formula & symmetry & functional & average volume per atom [A^3/atom] \\
\hline
ScMoBC & Cmcm & PBEsol & 11.2 \\
calcium ruthenium silicide Ca$_{4}$RuSi & Cm & r2SCAN & 30.6 \\